We ran PBEsol on the (010) facet of C$_{2}$NTe$_{3}$Y$_{6}$ [C2/m] (thickness t = 11.3 Å) and found that its computed band gap is 0.00 eV.

We ran LDA on N$_{3}$Nb$_{2}$Ti [P$\bar{6}$m2] and found that its electronic density of states near the Fermi level (within about 0.4 eV) is 0.366 states/eV per atom.

We ran r2SCAN+SOC on the (001) facet of Mo$_{4}$V [C2/m] (thickness t = 5.3 Å) and found that its electronic density of states near the Fermi level (within about 0.2 eV) is 0.884 states/eV per atom.

When a neutral Sn antisite on the Pt site in PtS$_{3}$SeSn [Cm] (vs. pure elements, 36 atoms/cell) is calculated with PET-OMAD-S+D3(BJ) (machine-learned potential) (remark: doubtful: it relaxed to a cell whose proportions differ from the given one's by over 8%), the defect formation energy is -0.18 eV.